{"compound": "Zr3O3N2", "space_group": "Cmc21", "method": "r2SCAN meta-GGA", "second-order elastic constant C44 [GPa]": 88.0, "second-order elastic constant C55 [GPa]": 88.1, "second-order elastic constant C66 [GPa]": 32.7}
{"compound": "AlPtCoSc", "space_group": "F-43m", "method": "r2SCAN meta-GGA", "second-order elastic constant C11 [GPa]": 228, "second-order elastic constant C12 [GPa]": 113, "second-order elastic constant C44 [GPa]": 90.5}
{"compound": "Pb2C2O4Cl2", "space_group": "C2/m", "method": "r2SCAN meta-GGA", "second-order elastic constant C46 [GPa]": 0.3}
{"compound": "C5H6BiCl4N", "space_group": "Cc", "method": "r2SCAN+rVV10", "second-order elastic constant C44 [GPa]": 1.2, "second-order elastic constant C55 [GPa]": 3.4, "second-order elastic constant C66 [GPa]": 4.5, "second-order elastic constant C15 [GPa]": 2.4, "second-order elastic constant C25 [GPa]": -1.5, "second-order elastic constant C35 [GPa]": -1.6}
{"compound": "In4PtMg", "space_group": "I4/mcm", "method": "r2SCAN meta-GGA", "second-order elastic constant C11 [GPa]": 117, "second-order elastic constant C12 [GPa]": 40.3, "second-order elastic constant C13 [GPa]": 52.5, "second-order elastic constant C33 [GPa]": 126, "second-order elastic constant C44 [GPa]": 20.8, "second-order elastic constant C66 [GPa]": 35.2}
{"compound": "perovskite CaRbH3", "method": "r2SCAN meta-GGA", "second-order elastic constant C11 [GPa]": 55.7, "second-order elastic constant C12 [GPa]": 10.8, "second-order elastic constant C44 [GPa]": 19.6}
{"compound": "SnLa3O2", "space_group": "I4/mmm", "method": "r2SCAN meta-GGA", "remark": "elastically unstable", "second-order elastic constant C11 [GPa]": 92.3, "second-order elastic constant C12 [GPa]": 146, "second-order elastic constant C13 [GPa]": 44.9, "second-order elastic constant C33 [GPa]": 139, "second-order elastic constant C44 [GPa]": 27.7, "second-order elastic constant C66 [GPa]": 57.9}
{"compound": "Pd5Au4Al4", "space_group": "I4/m", "method": "r2SCAN meta-GGA", "second-order elastic constant C11 [GPa]": 190, "second-order elastic constant C12 [GPa]": 147, "second-order elastic constant C13 [GPa]": 134, "second-order elastic constant C33 [GPa]": 222, "second-order elastic constant C44 [GPa]": 39.1, "second-order elastic constant C66 [GPa]": 37.5}
{"compound": "Sn3Gd8O8", "space_group": "C2/m", "method": "r2SCAN meta-GGA", "second-order elastic constant C44 [GPa]": 46.9, "second-order elastic constant C55 [GPa]": 45.3, "second-order elastic constant C66 [GPa]": 44.3, "second-order elastic constant C15 [GPa]": 5.3, "second-order elastic constant C25 [GPa]": 0.4, "second-order elastic constant C35 [GPa]": -2.0}
{"compound": "AlZn4Cu7", "space_group": "P-1", "method": "r2SCAN meta-GGA", "second-order elastic constant C45 [GPa]": 9.3, "second-order elastic constant C46 [GPa]": 12.4, "second-order elastic constant C56 [GPa]": -5.9}
{"compound": "Cu2PdHf", "space_group": "Pmmn", "method": "r2SCAN meta-GGA", "second-order elastic constant C11 [GPa]": 269, "second-order elastic constant C12 [GPa]": 118, "second-order elastic constant C13 [GPa]": 96.8, "second-order elastic constant C22 [GPa]": 233, "second-order elastic constant C23 [GPa]": 132, "second-order elastic constant C33 [GPa]": 257}
{"compound": "Zr5Mg3", "space_group": "Pmm2", "method": "r2SCAN meta-GGA", "second-order elastic constant C44 [GPa]": 56.9, "second-order elastic constant C55 [GPa]": 57.7, "second-order elastic constant C66 [GPa]": 12.1}